Computed values

Calculations on a neutral indium vacancy defect (v_In) in Ti2Pd2InGa (space group P-6m2, hexagonal) (36-atom supercell, referenced to the pure elements) with r²SCAN+SOC yield a formation energy of 1.32 eV.

With r2SCAN, we obtain for LaRhSn(10-10) surface (space group P-62m, hexagonal) (thickness t = 6.4 Å) a computed band gap of 0.00 eV. In experiments on bulk LaRhSn (ZrNiAl type, P-62m), the band gap is 0 eV (a metal, no gap).

With MS-PBEl, we obtain for bismuth replacing thallium (Bi_Tl) in TlTe (space group C2/c, monoclinic) (1 in every 16 substituted) a density of states within about 0.4 eV of the Fermi level of 0.162 states/eV per atom.

Calculations on a neutral Fe vacancy (next to 8 Fe) in Fe7Rh (space group Im-3m) (32-atom cell, Rh-rich) with r2SCAN yield a formation energy of 1.82 eV.

Calculations on tantalum replacing vanadium (Ta_V) in pyrochlore Y2V2O7 (1 in every 8 substituted) with HSE06 yield a density of states within about 0.4 eV of the Fermi level of 0.021 states/eV per atom, a spin polarisation near the Fermi level of 99.98 %, a net spin moment of the cell of 8 μB and a largest spin moment on one atom of 1.491 μB.

With PBEsol, we obtain for ThCr2Si2-type BaRu2As2 (space group I4/mmm, tetragonal) a volume of 20.7 Å³/atom.

Calculations on TaNi2Al5 (space group I4/mmm, tetragonal) with r²SCAN+rVV10 yield a density of states within about 0.2 eV of the Fermi level of 0.263 states/eV per atom.

Calculations on gallium replacing tin (Ga_Sn) in Sr2SnO4 (space group Cmce, orthorhombic) (1 in every 4 substituted) with AM05 yield a net spin moment of the cell of 1 μB and a largest spin moment on one atom of 0.171 μB.

With r2SCAN, we obtain for sulfur replacing phosphorus (S_P) (6-fold site) in RbKAuP (space group Amm2, orthorhombic) (1 in every 8 substituted) a lattice constant a of 6.217 Å, a lattice constant b of 9.993 Å, a lattice constant c of 7.564 Å, a mean distance from the doped site to its 2 nearest neighbours of 2.503 Å and a change in volume per atom of -1.322 %.

With BEEF-vdW, we obtain for sodium replacing magnesium (Na_Mg) in Mg2Pb3S5 (space group C2/m, monoclinic) (1 in every 6 substituted) (remark: doubtful) a substitution energy of 1.01 eV.

Calculations on a neutral aluminum vacancy defect (v_Al) (site 7 of 7) in InAl7P5As3 (space group Cm, monoclinic) (cell size N_atoms = 32) with r2SCAN (remark: doubtful: the cell, or its vacuum, may be too small for this result) yield a mean outward shift of the defect site's first shell of neighbours of 0.304 Å and a largest shift of a host atom of 0.908 Å.

With HSE06, we obtain for a neutral selenium vacancy defect (v_Se) (site 2 of 4) in a sheet of Nb3ReSe8 (cell size N_atoms = 36) a density of states within about 0.4 eV of the Fermi level of 0.156 states/eV per atom, a spin polarisation near the Fermi level of -30.95 %, a net spin moment of the cell of 1.994 μB and a largest spin moment on one atom of 0.494 μB.

With r²SCAN+SOC, we obtain for Pt2AuZn3 (space group P4/mmm, tetragonal) a density of states within about 0.2 eV of the Fermi level of 0.254 states/eV per atom.

Calculations on a (100) film of Y4Ru3Ni (about 7 Å thick ({110} on the underlying cubic axes), with Pt for the outermost Ni) with rev-vdW-DF2 yield a density of states within about 0.2 eV of the Fermi level of 0.996 states/eV per atom.

With PBEsol, we obtain for Mn2Co3CuNi2 (space group Fmmm) a volume of 10.6 Å³/atom.

With r2SCAN, we obtain for Zr3Pt2NiGe3 (space group Imm2, orthorhombic) a volume of 18.7 Å³/atom.